Computed values

formula & symmetry & method & result \\
\hline
tetragonal TiNbPd$_8$ & No. 83 & r²SCAN & calculated band-gap energy 0.0 eV \\
cubic LuFe$_2$ & No. 227 & PET-OMat-S (machine-learned potential) & mean atomic volume 15 Å³ per atom \\
triclinic C$_{18}$H$_{15}$ClF$_3$NO & No. 1 & r2SCAN+D3(BJ) & mean atomic volume 10 Å³ per atom \\
monoclinic Sn$_4$Si$_7$C & No. 6 & PET-OMAD-S (machine-learned potential) & heat of formation 0.3 eV/atom \\